Computed values

According to r2SCAN+U, monoclinic MnBO₃ (#15) has a largest atomic moment of 3.41 μB, a magnetisation of 1.02 T and a lead of parallel spins over the best other order of 8 meV per magnetic atom.
At the r2SCAN level, rhombohedral Mn₂NiPtSb₂ (#160) shows an energy of the cheapest swap of two unlike atoms of -0.02 eV.
According to r2SCAN, UNi4Cu (F-43m) has a largest atomic moment of 1.43 μB, a magnetisation of 0.12 T and a size of the spin polarisation at Fermi level of 62 %.
According to r2SCAN, the (201) surface of Ti4N (Cmmm) (remark: on (201), next to Ti) has an energy of H2's fragments side by side in r2SCAN of -2.79 eV.
According to PBEsol, the orthorhombic Ta₃AlC(010) surface (#63) has a surface energy of 2.65 J/m2.
According to r2SCAN+rVV10, monoclinic GeSiTe₃ (#15) has a computed least direct gap of 1.14 eV.
At the r2SCAN level, a neutral O vacancy in Bi2S6O21 (P-1) (O-rich) shows a formation energy of 1.89 eV.
At the r2SCAN level, BaMg3Ga (P21/m) shows a formation energy of -0.20 eV/atom.
At the r2SCAN+U level, Sr11CaCo6Si12O42 (P1) shows a largest atomic moment of 2.51 μB, a magnetisation of 0.00 T and a lead of parallel spins over the best other order of -3 meV per magnetic atom.
At the r2SCAN level, orthorhombic Ti₂GeSi₃ (#20) shows a formation energy of -0.47 eV/atom.
According to r2SCAN, spinel ZnGa₂O₄ (#227) has a volume of 10.3 Å³/atom.
According to r2SCAN, a neutral O vacancy defect (Vac_O) in monoclinic ScMo₂O₆ (#14) has a change of the net moment by a vacancy of 0.31 μB.